Y2Pd4InGe3 [C222, No. 21] by DFT-PBEsol => density of states within about 0.4 eV of the Fermi level 0.561 states/eV per atom
SrNi4In2 [I4/mcm], Al substituting for In, 1 in 8 by DFT-PBEsol => density of states within about 0.4 eV of the Fermi level 0.816 states/eV per atom
Ta2Ni3 [P4/nmm, No. 129], vanadium replacing Ta (10-fold site), 1 in 16 by DFT-HSE06 => density of states within about 0.4 eV of the Fermi level 0.333 states/eV per atom
Y2PdAg [P4/mmm, No. 123], V_{Pd}^{×} defect, 32-atom cell by DFT-HSE06 => density of states within about 0.4 eV of the Fermi level 0.600 states/eV per atom
NbIr3 [P63/mmc, No. 194] by DFT-PBEsol => density of states within about 0.4 eV of the Fermi level 0.413 states/eV per atom, shear modulus (Hill average) 206.6 GPa, Young's modulus (Hill average) 516.9 GPa, elastic constant C11 636.4 GPa, elastic constant C12 205.8 GPa, elastic constant C13 183.2 GPa
L12 MnNi3 [Pm-3m, No. 221], Pb_{Mn} defect, 1 in 8 by DFT (LDA) => density of states within about 0.4 eV of the Fermi level 1.281 states/eV per atom, spin polarisation near the Fermi level 19.56 %, net spin moment of the cell 30.93 μB, largest spin moment on one atom 3.077 μB
HfTi4C2N3 [C2/m, No. 12], V_{N}^{×} defect (next to 1 Hf and 5 Ti), 30-atom cell by rev-vdW-DF2 => density of states within about 0.4 eV of the Fermi level 0.338 states/eV per atom
PtAuGa2 [P-3m1, No. 164], Cu_{Au} defect, 1 in 9 by r2SCAN+SOC => density of states within about 0.4 eV of the Fermi level 0.344 states/eV per atom
In5N2As3 [Imm2, No. 44], S_{As} defect (site 1 of 2), 1 in 9 by DFT-PBEsol (remark: doubtful: it relaxed to a cell whose proportions differ from the given one's by over 8%) => density of states within about 0.4 eV of the Fermi level 0.138 states/eV per atom
rocksalt HfC by WC => density of states within about 0.4 eV of the Fermi level 0.153 states/eV per atom
WAl5 [P6322, No. 182], Sb_{W} defect, 1 in 8 by DFT-PBEsol => density of states within about 0.4 eV of the Fermi level 0.320 states/eV per atom
CaRh2GeP [I4mm, No. 107], V_{Ca}^{×} defect, 25-atom cell by DFT-PBEsol => density of states within about 0.4 eV of the Fermi level 0.438 states/eV per atom